Calculated properties

- O2Si (Pccn), +1.6% biaxial strain in the (100) plane, other dimensions held: Tersoff (force field) energy relative to the unstrained cell 5.027 meV/atom, mean in-plane stress, positive in tension 3.338 GPa
- SnPtS4 (P2/m), +2% biaxial strain in the (001) plane: PET-OMAD-S+D3(BJ) (machine-learned potential) energy relative to the unstrained cell 5.068 meV/atom, mean in-plane stress, positive in tension 2.140 GPa
- sphalerite (SZn), +2.4% biaxial strain in the (001) plane: Stillinger-Weber (force field) energy relative to the unstrained cell 5.820 meV/atom, mean in-plane stress, positive in tension 2.023 GPa
- In5Zn (R32), +0.5% biaxial strain in the (0001) plane: MACE-MPA-0 (machine-learned potential) energy relative to the unstrained cell 0.114 meV/atom, mean in-plane stress, positive in tension 0.150 GPa
- GeNi2Pt2Si3 (Pm), +1.6% biaxial strain in the (100) plane: PET-OMat-S (machine-learned potential) energy relative to the unstrained cell 3.621 meV/atom, mean in-plane stress, positive in tension 2.450 GPa
- AlInO3 (R32), +1.6% biaxial strain in the (11-20) plane: MACE-MPA-0 (machine-learned potential) energy relative to the unstrained cell 5.008 meV/atom, mean in-plane stress, positive in tension 4.577 GPa
- GeIr (Pnma), -1% biaxial strain in the (001) plane: PET-OMat-S (machine-learned potential) energy relative to the unstrained cell 2.812 meV/atom, mean in-plane stress, positive in tension -2.853 GPa
- Hf4N3 (I4/mmm), +1% biaxial strain in the (001) plane: SevenNet-l3i5 (machine-learned potential) energy relative to the unstrained cell 3.365 meV/atom, mean in-plane stress, positive in tension 3.967 GPa
- GeSi (P-6m2), +0.8% biaxial strain in the (0001) plane: GFN1-xTB (tight binding) energy relative to the unstrained cell 1.469 meV/atom, mean in-plane stress, positive in tension 1.249 GPa
- Na4O8SSe (F222), -2.4% uniaxial strain along [100]: DFT-PBEsol energy relative to the unstrained cell 1.514 meV/atom, uniaxial stress, positive in tension -1.540 GPa
- Al7Co2Cu3Ru2 (P4mm), +2.4% biaxial strain in the (001) plane, other dimensions held: PET-OMat-S (machine-learned potential) energy relative to the unstrained cell 14.05 meV/atom, mean in-plane stress, positive in tension 6.941 GPa
- Cd2S2SeZn (I-4m2), +0.5% biaxial strain in the (001) plane: DFT (LDA) energy relative to the unstrained cell 0.204 meV/atom, mean in-plane stress, positive in tension 0.275 GPa
- PtSiTi (Pnma), +2% biaxial strain in the (010) plane: PET-MAD-S 1.6 (machine-learned potential) energy relative to the unstrained cell 9.452 meV/atom, mean in-plane stress, positive in tension 4.858 GPa
- SrZrPd2Bi2 (R3m), -0.5% uniaxial strain along [1-100]: DFT-PBEsol energy relative to the unstrained cell 0.205 meV/atom, uniaxial stress, positive in tension -0.454 GPa
- GeHfO8SnZr (Pm), -1.5% uniaxial strain along [001]: PET-OMat-S (machine-learned potential) energy relative to the unstrained cell 1.253 meV/atom, uniaxial stress, positive in tension -2.085 GPa
- CuI2O2Sr2 (I4/mmm), -2.4% uniaxial strain along [110], other dimensions held: PBE+D3(BJ) energy relative to the unstrained cell 5.403 meV/atom, uniaxial stress, positive in tension -3.127 GPa
- TiZrS4 (P-3m1), +2.4% biaxial strain in the (0001) plane: CHGNet 0.3.0+D3(BJ) (machine-learned potential) energy relative to the unstrained cell 8.383 meV/atom, mean in-plane stress, positive in tension 3.291 GPa
- GeSnTe2 (R-3m), +2.25% shear strain between [1-100] and [0001]: DFT-PBEsol energy relative to the unstrained cell 2.687 meV/atom, shear stress 1.337 GPa
- Ba3O9TaTi2 (P4/mmm), -4.5% uniaxial strain along [100]: SevenNet-l3i5 (machine-learned potential) energy relative to the unstrained cell 22.43 meV/atom, uniaxial stress, positive in tension -12.06 GPa
- BaCu (P63/mmc), +1.2% biaxial strain in the (11-20) plane: PET-MAD-S 1.6 (machine-learned potential) energy relative to the unstrained cell 1.101 meV/atom, mean in-plane stress, positive in tension 0.433 GPa
- Cu9NiPt2 (P4/mmm), -1% biaxial strain in the (110) plane: EAM (force field) energy relative to the unstrained cell 2.046 meV/atom, mean in-plane stress, positive in tension -2.851 GPa
- InGa2AlO6 (R3), +2% uniaxial strain along [0001], other dimensions held: DFT-PBE energy relative to the unstrained cell 2.999 meV/atom, uniaxial stress, positive in tension 5.499 GPa
- Al3AsNP (P3m1), -2.4% biaxial strain in the (0001) plane: CHGNet 0.3.0+D3(BJ) (machine-learned potential) (remark: doubtful: it relaxed to a cell whose proportions differ from the given one's by over 8%) energy relative to the unstrained cell 3.409 meV/atom, mean in-plane stress, positive in tension -1.714 GPa
- CdHgTe2 (P-4m2), +1% biaxial strain in the (100) plane: DFT-PBEsol energy relative to the unstrained cell 1.161 meV/atom, mean in-plane stress, positive in tension 0.628 GPa